Computed values

crystal  space group  case  method  remark  result
wurtzite AlN with Si on 8.33% of the cation sites and C on 8.33% of the anion sites  -  stress-free, one quasi-random Al44Si4C4N44 cell, uniform polarization reversal through the layered hexagonal structure  r2SCAN+rVV10  not checked against measurements  polarization switching barrier 273.3 meV per formula unit; total energy change on polarization reversal with the dopant configuration frozen 17.1 meV per formula unit; ferroelectric polarization P_s along c, half of the total reversal 2P_s 138.3 μC/cm2
amorphous Ga₂O₃ (a-Ga₂O₃)  -  O atom (bonded to 3 Ga; 3.53 Å from the defect) at interstitial H (charge -1; as H on metal; nearest metals Ga at 1.6 Å, Ga at 2.8 Å, Ga at 2.9 Å, Ga at 3.0 Å and Ga at 3.2 Å)  LAK on r2SCAN geometries  such values missed their lab check; a learned potential made the glass; usually not the lowest form at this charge  oxygen-17 quadrupolar coupling C_Q 6.20 MHz
the aqueous cleavage of the Si-O bond of SiF2-O in the ring SiF2O(SiH2O) (a cluster model of strained SiO2) by water (helped by H3PO4)  -  3 further explicit waters, etchant at 1 mol/L, associative path  ωB97M-V/SMD//B3LYP-D4  this method missed its lab check; in ωB97M-V/SMD it lies below a neighboring minimum, so is no barrier from that side  Gibbs free energy of TS2 (Si–O bond cleavage with 2 H transfers) relative to the separated reactants at 25 °C -27.8 kJ/mol
bare Cu(110)  -  ordered monolayer of the thiol C6H6S (R-SH → RS* + ½ H2, R = phenyl), 4.46 molecules per nm², 2 per cell  optB88-vdW on rev-vdW-DF2 geometries  not checked against measurements; without the metal adatoms that real thiolates bind; a thicker slab binds a little more weakly  ΔE_rxn per molecule (vs uncoated surface + gas, negative if favourable) -1.83 eV
OH-terminated anatase TiO₂(001) (4.7 terminal OH nm⁻²)  -  N atom (bonded to 2 C and Si, and to Ti of the surface) of intact adsorbed SiMe2(NMe2)2, coverage 0.78 per nm²  r2SCAN on r2SCAN+rVV10 geometries  the real surface's full reconstruction is left out; at best metastable, as a reacted form is lower  Bader atomic charge q(N) in the electronic ground state -1.45 e; Bader charge on core-ionised N, counting the hole's positive charge -1.31 e; adsorbate Bader electron gain in the core-hole state (overstates charge transfer) 0.20
Ge at the coincidence interface of Ru(0001) with O-terminated α-quartz SiO2(0001)  -  one solute atom per 0.82 nm², matched at 13:4 surface cells, rotated by 13.9°, SiO2 strained by -0.9% and -0.9%  RPBE  the same calculation in r2SCAN missed its lab check; an idealized interface, with no sites tried inside the SiO2; the fracture surfaces are metastable; the bare oxygen-rich face may have a lower form  ΔW_sep per solute atom (Rice-Wang), solute on the Ru fracture surface, negative for embrittlement -0.51 eV
α-cristobalite SiO₂(101) with a surface NH₂ density of 4.9 nm⁻²  -  band of the antisymmetric N-H stretch of weakly hydrogen-bonded NH2 bonded to Si (2 modes per cell) at the reacting site after the step N-H* + HfCl4 → N-HfCl3* + HCl, 1.6 nm² cell  rev-vdW-DF2  one of several forms of this termination; the product may have lower forms  avg. bond length (stretching bonds) 1.022 Å
Ge(111):H  -  reaction Ga(CH3)3(g) + H* → Ga(CH3)2* + CH4(g) (exchange with a surface group; the two bonds swap partners) at a surface Ge atom, 1.25 nm² cell  transition-state theory on HSE06-D3(BJ)//r2SCAN+rVV10  not checked against measurements  log10 of the rate in s⁻¹ per unoccupied site for gas-phase reactant at 1 Torr crossing the barrier at 300 °C -4.5; log10 of the rate in s⁻¹ per unoccupied site for gas-phase reactant at 1 Torr crossing the barrier at 400 °C -3.8; log10 of the rate in s⁻¹ per unoccupied site for gas-phase reactant at 1 Torr crossing the barrier at 500 °C -3.3; log k (base 10, s⁻¹) referenced to the adsorbed state, T = 300 °C 3.0; log k (base 10, s⁻¹) referenced to the adsorbed state, T = 400 °C 4.3; log k (base 10, s⁻¹) referenced to the adsorbed state, T = 500 °C 5.3
amorphous ternary oxide containing gallium and zinc in a mole ratio of 5 to 1  -  O atom (bonded to 2 Ga and 1 Zn at 1.84 to 1.96 Å), defect-free, quenched sample 6  r2SCAN with semicore states  such values missed their lab check; a learned potential made the glass  oxygen-17 quadrupolar coupling C_Q 3.78 MHz
electron-impact ion-pair formation from gas-phase Ru(CO)₃(PH₃) producing Ru(CO)₂(PH₃)⁻ and CO⁺  -  -  CCSD(T)//ωB97X-D3(BJ)  not checked against measurements; some of this molecule's thresholds have a large triples correction  thermochemical reaction threshold ΔE(0 K) 14.49 eV
O vacancy with added 2 F near the interface of SiO2 on the polar faces of 4H-SiC (model 3)  -  0.8 Å into the amorphous SiO2 from interface 1, the Si face, (0001), of 4H-SiC against SiO2  r2SCAN  one site in one model; not checked against measurements  binding energy (positive if bound) relative to 2 separate atoms of interstitial F 3.1 Å into the amorphous SiO2 (Fermi level at the VBM of 4H-SiC) 6.23 eV; binding energy (positive if bound) relative to 2 separate atoms of interstitial F 3.1 Å into the amorphous SiO2 (Fermi level at mid-gap of 4H-SiC) 3.63 eV; binding energy (positive if bound) relative to 2 separate atoms of interstitial F 3.1 Å into the amorphous SiO2 (Fermi level at the CBM of 4H-SiC) 1.03 eV
amorphous mixed oxide of indium, gallium and zinc in the atomic proportions 3:2:1  -  O atom (bonded to 1 In and 2 Ga; 2.92 Å from the defect) at an O vacancy holding two H (charge 0; as two H on metals; the missing O was bonded to 1 In and 2 Ga; nearest metals Ga at 2.1 Å, In at 2.1 Å, Ga at 2.4 Å, Ga at 3.2 Å and In at 3.7 Å)  r2SCAN  not checked against measurements; a learned potential made the glass; with the core hole its sign may differ  initial-state chemical shift of the O 1s binding energy from its mean in the defect-free film -0.43 eV; O 1s binding energy shift in the initial-state approximation, relative to the same atom without the defect 0.10 eV
reaction of adsorbed TiBr₄ with adsorbed SiH₃ to adsorbed TiBr₃ and adsorbed SiH₃Br on Si/Ti-terminated C54-TiSi₂(131) (axes a < b < c)  -  -  RPBE//rev-vdW-DF2  this method puts whole depositions too far uphill  energy of reaction with all species adsorbed separately -0.09 eV
H interstitial close to the Si(111)/SiO₂ interface  -  0.8 Å into the amorphous SiO2 from interface 2, bonded to 1 O at charge +1, bonded to 1 Si at charge -1  HSE06  one site in one model; a metastable level; its rebonding leaves an atom further out short of a bond; this method missed its lab check; includes rebonding  vertical CTL (0 → -1) referenced to the Si VBM 1.18 eV; energy gained by relaxing the defect in charge state -1 from the geometry of charge state 0 0.45 eV; vertical CTL (-1 → 0) referenced to the Si VBM 0.44 eV; energy gained by relaxing the defect in charge state 0 from the geometry of charge state -1 0.29 eV; mass-weighted distortion ΔQ (0/-1) 3.8 amu^½ Å
amorphous ternary oxide containing gallium and zinc in a mole ratio of 1 to 5  -  O atom (bonded to 2 Ga and 1 Zn; 2.88 Å from the defect) at an O vacancy (charge 0; the missing O was bonded to 1 Ga and 3 Zn; nearest metals Ga at 1.6 Å, Zn at 1.7 Å, Zn at 2.6 Å, Zn at 2.8 Å and Ga at 3.2 Å)  r2SCAN  such values missed their lab check; a learned potential made the glass  oxygen-17 quadrupolar coupling C_Q 5.62 MHz; quadrupole asymmetry parameter η 0.66
amorphous In-Ga oxide (In:Ga = 1:1)  -  O atom (neighbours Ga at 1.84 Å (which has 4 O), Ga at 1.85 Å (4 O), In at 2.20 Å (6 O)), defect-free, quenched sample 6  LAK ΔSCF on r2SCAN geometries  not checked against measurements; a learned potential made the glass  O 1s XPS binding energy shift vs. the mean over O atoms in the defect-free film -0.28 eV
zirconium trialuminide (Al₃Zr)  I4/mmm, #139  free-standing 0.62 nm diameter [100] nanowire, D023 structure, 7 atoms per repeat, as Al5Zr2  RPBE on rescaled r2SCAN geometries  this method missed its lab check on elements' work functions  work function 3.85 eV
α-aluminium oxide  -  defect pair of a Zr-for-Al substitution and a Hf-for-Al substitution, charge +1, spin 1/2, about C3 symmetry, nucleus: Al with 6 O at 1.81 to 1.99 Å, 2.93 Å from the atom with the most spin, mean of 3 alike  r2SCAN on HSE06 geometries  -  e²qQ/h of ²⁷Al 2.28 MHz; Voronoi spin population of the atom 0.002 electrons
amorphous mixed oxide of indium, gallium and zinc in the atomic proportions 2:3:1  -  13 O atoms (those within 4 Å of the defect) at an O vacancy (charge +2; the missing O was bonded to 4 In; nearest metals In at 2.0 Å, In at 2.3 Å, In at 2.3 Å, In at 2.4 Å and Ga at 3.8 Å)  r2SCAN  not checked against measurements; a learned potential made the glass; includes a lasting rearrangement of the glass; without the cell's charged background, about 0.2 eV higher per unit of positive charge  site-averaged initial-state O 1s CLBE shift relative to the same sites without the defect 0.15 eV
CF₂CCHCCF adsorbed on the Al/Cu-terminated (101) surface of θ-CuAl₂  -  -  rev-vdW-DF2  this method missed its lab check  adsorption energy E_ads (negative = bound) -3.83 eV; formation energy referenced to gas-phase HF, CH₄ and H₂ 8.83 eV
zinc-blende SiGe  -  defect pair of an O interstitial defect and a Ge vacancy defect, an ordered alloy, charge 0, C2v symmetry, local vibrational mode: the 2nd highest of 5, mostly of atoms other than the defect's O  r2SCAN  -  greater of the fractional contributions to the mode kinetic energy from the 2 Si neighbours 1.69 Å away from the O of the defect 0.45; squared amplitude of the normalised mass-weighted eigenvector on a Si atom 1.69 Å from the defect O, smaller of 2 such values 0.45; KE(defect O)/KE(mode) 0.09
unmodified GaN (101̄0) surface  -  ordered monolayer of the carboxylic acid C19H38O2 (R-COOH → RCOO* + H*, R = octadecyl, H* on a surface anion), 4.06 molecules per nm², 2 per cell  optB88-vdW on rev-vdW-DF2 geometries  not checked against measurements  ΔE_rxn per molecule (vs uncoated surface + gas, negative if favourable) -5.23 eV
unsupported 6-cation-layer ZrO₂ (001) slab cleaved from the antipolar Pbca phase  -  indexed on a 10.1 × 5.3 × 5.1 Å cell, bare, doped with 1 Sr for Zr and 1 O vacancy per 53 Å² cell, dopants in the second cation layer  r2SCAN+rVV10  not checked against measurements; includes a lasting rearrangement of the host  average bond-vector change from doping in cation layer 1, counting from the doped side 0.82 Å; average bond-vector change from doping in cation layer 2, counting from the doped side 0.78 Å; average bond-vector change from doping in cation layer 3, counting from the doped side 0.34 Å; average bond-vector change from doping in cation layer 4, counting from the doped side 0.06 Å; average bond-vector change from doping in cation layer 5, counting from the doped side 0.03 Å; average bond-vector change from doping in cation layer 6, counting from the doped side 0.02 Å
a shorted capacitor of polar (Pca21) Hf0.5Zr0.5O2 (111) between Rh(111) electrodes  -  6 cation planes thick, ordered alloy, fcc Rh strained to fit the film, abrupt single-domain model, polarization counted from cubic fluorite, with 1/2 O removed and 1/2 F added for each outermost cation at its top interface  PBEsol with a finer k-mesh on r2SCAN+rVV10 geometries  not checked against measurements  energy difference between the two polarisation directions (upward minus downward) 0.01 J m-2
baddeleyite (zirconium oxide)  -  Os-for-Zr substitution, charge +1, spin 3/2, about C1 symmetry, nucleus: O with 1 Os at 2.04 Å and 3 Zr at 2.23 to 2.52 Å, 2.04 Å from the atom with the most spin  HSE06  -  ¹⁷O hyperfine coupling (A_xx + A_yy + A_zz)/3 -3.09 MHz; anisotropic part b of the ¹⁷O hyperfine interaction (A∥ = a_iso + 2b) 3.40 MHz; quadrupolar coupling constant χ of oxygen-17 -3.76 MHz; η 0.28; Voronoi spin population of the atom 0.114 electrons; l = 0 projected spin population in the atom's PAW sphere 0.001 electrons
clean (0001) surface of cobalt  -  surface Co atom (bonded to 9 Co, and to C of the adsorbate; level with the adsorbate-free surface's top heavy atom; one of 2 alike) beside the adsorbed product of the step ZnEt2 → ZnEt* + Et*, coverage 1.19 per nm²  r2SCAN ΔSCF on r2SCAN+rVV10 geometries  its lab check passed, but had no case like this; the product may have lower forms; about the mean of a spin-split line  Co 2p3/2 binding energy shift relative to the substrate peak -0.05 eV; initial-state contribution to the Co 2p3/2 core-level shift relative to the substrate peak -0.09 eV; final-state component of the Co 2p3/2 CLS (referenced to the substrate line) 0.04 eV
O interstitial close to the Si(001)/Si₂N₂O interface  -  4.4 Å into the amorphous Si2N2O from interface 1, bonded to 2 Si at charge 0, bonded to 3 Si at charge -2  HISS  one site in one model; includes a wider rearrangement of the stack; not converged with the cell's size; the same calculation in HSE06 missed its lab check  effective correlation energy U for defect charge q = -1 -2.34 eV
non-crystalline GeSe  -  reaction Ge-Ge + NH3 → Ge-NH2 + H-Ge of one molecule with one Ge-Ge bond, at one 2.5 Å bond picked for a low transition state, with the attacked Ge bonded to 4 Ge, and the leaving Ge to 3 Se and 1 Ge at angles of 92°, 93° and 148° to the bond, in the product  r2SCAN+rVV10  a learned potential made the glass; other bonds change too  d(Ge_attacked–Ge_leaving) 3.36 Å; d(Ge–N) between the attacked atom and the N from the molecule 1.98 Å; distance d(N–H) between the molecule's N and the H being transferred 2.55 Å; interatomic distance between the departing Ge and the migrating H 1.56 Å
the transition state of the gas-phase ligand exchange Ru(acac)2(CO)2 + BH3 → RuH(acac)(CO)2 + BH2OC(CH3)(CHC(CH3)(O))  -  singlet path, step 1 of 2; acac: acetylacetonate  ωB97X-V  -  d(B–O) for the bond formed by the reaction 1.54 Å; B-O Mayer bond order (bond formed by the reaction) 0.62
β-trisilicon tetranitride  -  defect pair of a H interstitial defect and a N vacancy defect, on the N site with 3 Si neighbours at a mean 1.73 Å, net spin 0 μB at charge +2 and 1 μB at charge +1  HISS  one charge is never the lowest (negative U); one vibration describes it poorly; such barriers missed their lab check, and real ones can be far lower  classical thermal barrier for hole capture from the 1D configuration-coordinate model, starting charge state +1 0.58 eV; Marcus-theory energy barrier to hole capture, initial charge +1 0.21 eV
C-substituted BP (F-43m, B-site dopant fraction 3.12%, dopant concentration 1.3×10²¹ cm⁻³)  -  periodic array of neutral dopants, at the undoped r2SCAN lattice, no spin-orbit coupling  r2SCAN  the same calculation in HSE06 missed its lab check  rigid-band electron optical effective mass of the undoped host at equal carrier density 0.414 m_0; unscreened ħω_p (undoped host, rigid bands, same electron concentration) 2.11 eV
clean (110) surface of molybdenum  -  band of the O-H stretch of OH bonded to three Mo (one mode per cell) at the reacting site after the step H2O → OH* + H* (H2O dissociates at a bond to H), 1.1 nm² cell  PBEsol  not checked against measurements; the product may have lower forms  IR intensity per cell with the field normal to the surface 42 km/mol